Within HSE06, tetragonal LaAgIn5 intermetallic (P4/mmm) is found to have an electronic density of states near the Fermi level (within about 0.2 eV) of 0.344 states/eV per atom, a Voigt–Reuss–Hill shear modulus of 22.45 GPa, an E_VRH of 59.06 GPa, an elastic stiffness coefficient c11 of 92.94 GPa, an elastic stiffness coefficient c12 of 22.66 GPa and an elastic stiffness coefficient c13 of 40.05 GPa.
tetragonal BaVMnP2 (barium vanadium manganese phosphide) (I-4m2) was studied in PBEsol (remark: doubtful), where its electronic density of states near the Fermi level (within about 0.2 eV) equals 0.606 states/eV per atom, its spin polarization near the Fermi level equals -32.41 %, its maximum local spin moment equals 2.122 Bohr magnetons, its MAE (positive for easy axis) equals 0.035 meV per atom, its magnetocrystalline anisotropy constant K (K > 0 for an easy axis) equals 0.301 MJ/m³ and its orbital contribution to the magnetic moment of the most magnetic element equals 0.023 Bohr magnetons.
tetragonal Pd5SnTe2 (palladium tin telluride) (I4/mmm) (+2% equibiaxial strain in (001)) was studied in LDA, where its electronic density of states near the Fermi level (within about 0.2 eV) equals 0.474 states/eV per atom.
hexagonal ZrTiSi (zirconium titanium silicide) (P-62m) was studied in optB86b-vdW+SOC, where its electronic density of states near the Fermi level (within about 0.2 eV) equals 0.692 states/eV per atom.
Within HSE06, orthorhombic ZrW3Si2 (zirconium tungsten silicide) (Fmm2) is found to have an electronic density of states near the Fermi level (within about 0.2 eV) of 0.536 states/eV per atom.
Measurements on unstrained CrS (C2/c) find an ordered moment of 3.4 μB (for Cr, 77 K). NiAs-type CrS (in the unit cell of NbS) was studied in WC, where its electronic density of states near the Fermi level (within about 0.2 eV) equals 0.853 states/eV per atom, its mean magnitude of the group velocity on the Fermi surface equals 3.238 10⁵ m/s, its spin polarization near the Fermi level equals -15.86 % and its maximum local spin moment equals 2.736 Bohr magnetons.
Mo4GaPbC2 (P-6m2) was studied in r²SCAN-L, where its electronic density of states near the Fermi level (within about 0.2 eV) equals 0.636 states/eV per atom.
Ba2InSbP (P21/m) (at 1 GPa) was studied in HSE06, where its electronic density of states near the Fermi level (within about 0.2 eV) equals 0.348 states/eV per atom.
Within SOGGA, In3GaNAs3 (R3m) is found to have an electronic density of states near the Fermi level (within about 0.2 eV) of 0.128 states/eV per atom.
orthorhombic Ti6CrSb2 (titanium chromium antimonide) (Amm2) (under uniaxial strain of -2% in the [001] direction) was studied in r²SCAN, where its electronic density of states near the Fermi level (within about 0.2 eV) equals 0.904 states/eV per atom.
orthorhombic CsKMgPb intermetallic (Amm2) was studied in PBEsol+D3, where its electronic density of states near the Fermi level (within about 0.2 eV) equals 0.365 states/eV per atom.
Within LDA, tetragonal Pb2CdSSe2 (I4mm) (biaxially strained by +1.6% in the (001) plane, cell otherwise fixed) is found to have an electronic density of states near the Fermi level (within about 0.2 eV) of 0.085 states/eV per atom.
Within r²SCAN, monoclinic Y5Pt4 intermetallic (C2/m) is found to have an electronic density of states near the Fermi level (within about 0.2 eV) of 0.649 states/eV per atom.
Within TM, orthorhombic ScGe2 (scandium germanide) (Cmcm) (-2.4% equibiaxial strain in (001)) is found to have an electronic density of states near the Fermi level (within about 0.2 eV) of 0.367 states/eV per atom.
tetragonal FePd6Ir intermetallic (P4/mmm) was studied in PBEsol, where its electronic density of states near the Fermi level (within about 0.2 eV) equals 1.322 states/eV per atom, its spin polarization near the Fermi level equals -6.15 %, its maximum local spin moment equals 3.215 Bohr magnetons and its orbital contribution to the magnetic moment of the most magnetic element equals 0.027 Bohr magnetons.
hexagonal Ru9Ni intermetallic (P-6m2) was studied in r²SCAN, where its electronic density of states near the Fermi level (within about 0.2 eV) equals 0.872 states/eV per atom.